compound	case	functional	remark	¹⁷O quadrupole coupling constant (C_Q) [MHz]	quadrupolar asymmetry parameter ηQ
reduced-density amorphous InGaZnO4 (ρ = 5.53 g cm⁻³)	O atom (neighbours Zn at 1.95 Å (which has 4 O), Zn at 1.95 Å (4 O), Zn at 2.02 Å (4 O), Zn at 2.04 Å (4 O); 3.45 Å from the defect) at an O vacancy (charge 0; the missing O was bonded to 1 In, 1 Ga and 1 Zn; nearest metals Zn at 1.4 Å, Ga at 1.7 Å, In at 1.9 Å, Zn at 2.8 Å and Zn at 3.4 Å)	HSE06 on r²SCAN geometries	such values missed their lab check; a learned potential made the glass	3.31	0.47